Calculated properties

At the RPBE//rev-vdW-DF2 level, SiCl3F* -> SiCl2F* + Cl* on δ-Ni2Si(100) with Ni termination, in the b < a < c setting shows a transition-state energy relative to the gas-phase reactant of 0.55 eV.

At the HSE06 on r²SCAN geometries level, an O atom (bonded to 2 In and 1 Ga; 3.20 Å from the defect) at an O vacancy (charge 0; the missing O was bonded to 2 In, 1 Ga and 1 Zn; nearest metals Zn at 1.5 Å, Ga at 1.6 Å, In at 2.3 Å, In at 2.6 Å and Zn at 3.8 Å) in amorphous InGaZnO4 of low density (5.53 g/cm³) (remark: such values missed their lab check; a learned potential made the glass) shows a ¹⁷O quadrupolar coupling constant C_Q of 3.54 MHz.

According to r²SCAN+rVV10, initially unpassivated NiAl(110) with fluorine adsorbed to an areal density of 8.7 atoms/nm² (0.92 nm² cell) (remark: a rebuilt layer, which a real surface needn't reach; this method missed its lab check on level shifts) has a work function (WF) of 4.66 eV and a work function change upon surface modification of -0.21 eV.

According to DFT-PBEsol, Mo self-diffusion along the Σ5 (210)[001] symmetric tilt grain boundary in bcc Mo (remark: the same calculation in r2SCAN missed its lab check; may depend on the cell's width) has an activation energy for Mo vacancy migration along [001] of 0.30 eV, an activation energy for Mo vacancy migration along [1-20] of 1.66 eV, an Em^SIA along [001] for Mo of 0.36 eV and an Em^SIA along [1-20] for Mo of 1.25 eV.

At the rev-vdW-DF2 level, the reaction Al(CH3CH(CH2)CH3)2* + TiCpCl3* → Al(CH3CH(CH2)CH3)2Cl* + TiCpCl2* on Al-terminated γ-TiAl(110) (remark: this method puts whole depositions too far uphill) shows a reaction energy relative to isolated adsorbed species, without coadsorbate interactions of -1.01 eV.

At the transition-state theory on rev-vdW-DF2//r²SCAN+rVV10 level, isopropanol adsorbed on methylated amorphous SiO2 (a model of SiOCH), with 2.8 Si-CH3 and 1.4 OH per nm² (1.45 nm² cell) (remark: not checked against measurements; one patch of a glass that a learned potential made; the slab may have a lower form) shows an Arrhenius Ea for molecular desorption at 250 °C of 0.68 eV, a log10 of the first-order rate constant for molecular desorption in s⁻¹ at 150 °C of 8.9, a log10 of the first-order rate constant for molecular desorption in s⁻¹ at 250 °C of 10.5, a log10 of the first-order rate constant for molecular desorption in s⁻¹ at 350 °C of 11.5 and a log10 of the first-order rate constant for molecular desorption in s⁻¹ at 450 °C of 12.2.

At the HSE06 on r²SCAN+rVV10 geometries level, a vacancy of O at the 180° domain wall on (010) in polar orthorhombic (Pca21) HfO2 (with the tetragonal pattern kept and the polar layers in register, at -1% biaxial strain across the polar axis, charge +2, defect at (0.25, 0.25, 0.25) of the non-polar parent's cell, 4-fold O site, one defect per 53 Å² of wall, wall moving with oxygen staying in its cation tetrahedron) (remark: not checked against measurements) shows a barrier to domain-wall motion in the defect-free reference, same wall area of 0.193 eV.

At the LC-ωPBE-D3(BJ)/SMD//B3LYP-D4 with no outer waters level, the aqueous conversion of [Sc(H2PO4)(H2O)5]²⁺ (octahedral, singlet, ligand bound by 1 phosphoryl O, protonated at phosphoryl O ×2) to [Sc(H2PO4)(H2O)6]²⁺ (capped trigonal prismatic, singlet, ligand bound by 1 phosphoryl O, protonated at phosphoryl O ×2) (balanced by liquid water; ligand, in any protonation state: phosphate) (remark: not checked against measurements) shows a standard Gibbs energy change at 25 °C of 17.1 kJ/mol.